Calculations on ordered C-for-Si substitution (1 per 8 Si sites) in elemental silicon (Si) [Fd-3m] (neutral Si7C cell of symmetry P-43m, in tension along [111], other stresses relaxed) with r2SCAN meta-GGA yield a σ_true (tension, ε = 1%) of 2.29 GPa, a σ_true (tension, ε = 2.5%) of 5.58 GPa, a σ_true (tension, ε = 5%) of 10.6 GPa, a σ_true (tension, ε = 7.5%) of 14.8 GPa, a σ_true (tension, ε = 10%) of 18.1 GPa and a σ_true (tension, ε = 11.8%) of 18.9 GPa.